First-principles data

[r2SCAN] molybdenum [Im-3m], isolated [111] nanowire with a diameter of 1.18 nm, made, 19 atoms in one repeat length (remark: this method missed its lab check on elements' work functions): electron work function = 4.32 eV
[r2SCAN+rVV10] coherently strained Re on Ta(110), 2 ML film: E_vac − E_F = 4.83 eV, shortest distance between the first layer and substrate Ta atoms = 2.73 angstrom, mean Bader charge per first-layer atom = -0.31 e, abs(μ_spin) per atom (Hirshfeld, top layer) = 0.00 Bohr magnetons, ε_d − E_F (top layer) = -0.62 eV
[RPBE on rescaled r2SCAN geometries] ruthenium metal [P6_3/mmc], unsupported (0001) film with a thickness of 1.07 nm, made, 5 layers of atoms, upper face decorated with ordered fluorine adatoms at an areal density of 7.9 nm⁻² (remark: this method missed its lab check on elements' work functions): (Φ_top + Φ_bottom)/2 = 5.47 eV
[r2SCAN+rVV10] pseudomorphic Cu on Ni(100), 3 monolayers: E_vac − E_F = 4.69 eV, shortest distance between the first layer and substrate Ni atoms = 2.50 angstrom, mean Bader charge per first-layer atom = 0.01 e, abs(μ_spin) per atom (Hirshfeld, top layer) = 0.00 Bohr magnetons, ε_d − E_F (top layer) = -2.56 eV
[RPBE//r2SCAN+rVV10] H adsorbed on clean TiN(100), coverage 16.8 nm⁻², surface unit cell of 0.71 nm² (remark: a rebuilt layer, which a real surface needn't reach): E_vac − E_F = 3.37 eV, work function change relative to the unmodified surface = 0.73 eV
[rev-vdW-DF2] an adlayer of atomic P on Ir(111), 1.03 nm² cell: φ (coverage 7.8 nm⁻²) = 5.24 eV, mean net charge per adsorbate from Bader analysis, coverage 7.8 per nm² = 0.22 e, φ (coverage 9.7 nm⁻²) = 5.15 eV, mean net charge per adsorbate from Bader analysis, coverage 9.7 per nm² = 0.21 e, φ (coverage 11.6 nm⁻²) = 5.00 eV, mean net charge per adsorbate from Bader analysis, coverage 11.6 per nm² = 0.20 e
[r2SCAN+rVV10] pseudomorphic Os on Pt(110), 2 monolayers (remark: the program warned about an electronic state; the slab's magnetism may be an artefact): E_vac − E_F = 4.71 eV, shortest distance between the first layer and substrate Pt atoms = 2.84 angstrom, mean Bader charge per first-layer atom = 0.16 e, abs(μ_spin) per atom (Hirshfeld, top layer) = 0.02 Bohr magnetons, ε_d − E_F (top layer) = -1.66 eV
[r2SCAN+rVV10] pseudomorphically strained Os thin film on an adsorbate-free TiC(100) substrate, 2 ML film: E_vac − E_F = 5.15 eV, shortest distance between the first layer and substrate C atoms = 2.02 angstrom, mean Bader charge per first-layer atom = 0.01 e, abs(μ_spin) per atom (Hirshfeld, top layer) = 0.93 Bohr magnetons, ε_d − E_F (top layer) = -1.49 eV
[RPBE on rescaled r2SCAN geometries] nickel monoaluminide [Pm-3m], unsupported (110) film with a thickness of 0.4 nm, made, 2-layer slab (remark: this method missed its lab check on elements' work functions): electron work function = 4.64 eV
[rev-vdW-DF2] adlayer of RhCp on Rh(211), 1.78 nm² surface supercell: φ (coverage 2.2 nm⁻²) = 3.92 eV, mean net charge per adsorbate from Bader analysis, coverage 2.2 per nm² = -0.07 e, φ (coverage 2.8 nm⁻²) = 3.86 eV, mean net charge per adsorbate from Bader analysis, coverage 2.8 per nm² = -0.02 e, φ (coverage 3.4 nm⁻²) = 3.78 eV, mean net charge per adsorbate from Bader analysis, coverage 3.4 per nm² = -0.02 e
[r2SCAN] cobalt disilicide [Fm-3m], unsupported (111) film with a thickness of 1.84 nm, made, 18 atomic layers, Si termination top and bottom, bulk-truncated d_12(Si–Co) = 0.77 Å (remark: this method missed its lab check on elements' work functions): electron work function = 5.22 eV
[rev-vdW-DF2] an adlayer of atomic H on Si-terminated ZrSi2(021) (axes c < a < b), 0.92 nm² cell (remark: at best metastable in rev-vdW-DF2): φ (coverage 21.8 nm⁻²) = 4.62 eV, mean net charge per adsorbate from Bader analysis, coverage 21.8 per nm² = -0.61 e
[r2SCAN+rVV10] pseudomorphic Ru on TiN(111), with a full layer of O in the places of the next N, 2 monolayers (remark: an idealized termination): E_vac − E_F = 4.52 eV, shortest distance between the first layer and substrate O atoms = 2.09 angstrom, mean Bader charge per first-layer atom = 0.28 e, abs(μ_spin) per atom (Hirshfeld, top layer) = 0.00 Bohr magnetons, ε_d − E_F (top layer) = -1.53 eV
[RPBE on rescaled r2SCAN geometries] aluminum [Fm-3m], unsupported (100) film with a thickness of 0.8 nm, made, 4-layer slab (remark: this method missed its lab check on elements' work functions): electron work function = 4.22 eV
[r2SCAN+rVV10] pseudomorphic Hf on bare TiN(100), 1 monolayer: E_vac − E_F = 4.18 eV, shortest distance between the first layer and substrate N atoms = 2.14 angstrom, mean Bader charge per first-layer atom = 0.32 e, abs(μ_spin) per atom (Hirshfeld, top layer) = 0.69 Bohr magnetons, ε_d − E_F (top layer) = 1.65 eV
[r2SCAN] TiSi2 [Cmcm], free-standing 0.9 nm thick (010) film, 6 atomic layers, both faces Si-terminated and cut 1.99 Å above the next Ti layer (remark: this method missed its lab check on elements' work functions): electron work function = 5.24 eV
[r2SCAN] molybdenum disilicide [I4/mmm], unsupported (110) film with a thickness of 0.91 nm, made, 4-layer slab (remark: this method missed its lab check on elements' work functions): electron work function = 4.13 eV
[rev-vdW-DF2] CH3C on CoSi(100) with mixed Co/Si termination, 1.17 nm² surface supercell: φ (coverage 5.1 nm⁻²) = 3.88 eV, mean net charge per adsorbate from Bader analysis, coverage 5.1 per nm² = -1.52 e, φ (coverage 6.0 nm⁻²) = 3.74 eV, mean net charge per adsorbate from Bader analysis, coverage 6.0 per nm² = -1.21 e, φ (coverage 6.8 nm⁻²) = 3.67 eV, mean net charge per adsorbate from Bader analysis, coverage 6.8 per nm² = -1.20 e
[rev-vdW-DF2] SiCl adlayer on the Ni(111) surface, 0.85 nm² surface supercell: φ (coverage 1.2 nm⁻²) = 5.27 eV, mean net charge per adsorbate from Bader analysis, coverage 1.2 per nm² = 0.50 e, φ (coverage 3.5 nm⁻²) = 5.13 eV, mean net charge per adsorbate from Bader analysis, coverage 3.5 per nm² = 0.52 e, φ (coverage 4.7 nm⁻²) = 5.15 eV, mean net charge per adsorbate from Bader analysis, coverage 4.7 per nm² = 0.49 e
[rev-vdW-DF2] an adlayer of atomic Si on Si/Ti-terminated Ti5Si3(0001), 1.44 nm² cell (remark: the program warned about an electronic state): φ (coverage 0.7 nm⁻²) = 4.71 eV, mean net charge per adsorbate from Bader analysis, coverage 0.7 per nm² = -0.76 e, φ (coverage 2.1 nm⁻²) = 5.00 eV, mean net charge per adsorbate from Bader analysis, coverage 2.1 per nm² = -0.72 e, φ (coverage 4.2 nm⁻²) = 5.05 eV, φ (coverage 6.3 nm⁻²) = 4.92 eV
[RPBE on rescaled r2SCAN geometries] copper [Fm-3m], unsupported (111) film with a thickness of 1.45 nm, made, 7-layer slab (remark: this method missed its lab check on elements' work functions): electron work function = 4.57 eV
[rev-vdW-DF2] an adlayer of RhCp on Si-terminated MnP-type RhSi(011) (axes b < a < c), 1.58 nm² cell (remark: the surface itself rearranges): φ (coverage 4.4 nm⁻²) = 4.12 eV, mean net charge per adsorbate from Bader analysis, coverage 4.4 per nm² = -0.42 e
[rev-vdW-DF2] adlayer of Cp on Al/Ir-terminated IrAl(110), 1.02 nm² surface supercell (remark: lies above a mixture of thinner and denser layers in rev-vdW-DF2): φ (coverage 2.9 nm⁻²) = 4.06 eV, mean net charge per adsorbate from Bader analysis, coverage 2.9 per nm² = -0.43 e
[r2SCAN+rVV10] coherently strained Fe on Zn(0001), 3 ML film: E_vac − E_F = 5.09 eV, shortest distance between the first layer and substrate Zn atoms = 2.62 angstrom, mean Bader charge per first-layer atom = 0.04 e, abs(μ_spin) per atom (Hirshfeld, top layer) = 2.91 Bohr magnetons, ε_d − E_F (top layer) = -1.06 eV